Calculated properties

1T-HfS$_{2}$ (No. 164), two-dimensional (2D) nanosheet, 1 layer
functional: optB88-vdW
electron affinity: 5.3 eV

HfSn3Se8 (P-3m1), sheet, 3 layers
functional: SevenNet-l3i5+D3(BJ) (machine-learned potential)
energy of cleavage: 0.4 J m⁻²

Ga2AlSb3 (Imm2)
functional: HSE06@PBE
computed E$_{g}$: 0.8 eV

fluorite-type CoSi$_{2}$, neutral H in an interstitial position, 24-atom cell, Co-rich
functional: GGA-PBEsol
remark: doubtful: it includes the strain energy of another functional's geometry
energy of formation: 0.6 eV